First-principles data

Q: What does DD-PBE0 give for an O vacancy in amorphous InGaZnO4 (cooled at 3 K/ps) (mean over sites) (remark: a learned potential made the glass; not checked against measurements; in r2SCAN it would probably ionise first at most sites; a larger cell would probably lower r2SCAN's barrier at most sites)?
A: The minimum single-hop barrier for vacancy migration, q = 0 is 1.81 eV.

Task: estimate the DFT-r2SCAN result for oxygen vacancy in amorphous In–Ga–Zn–O (In:Ga:Zn = 1:4:1) (avg. over sites) (remark: a learned potential made the glass; not checked against measurements).
Answer: minimum single-hop barrier for vacancy migration, q = +2 0.73 eV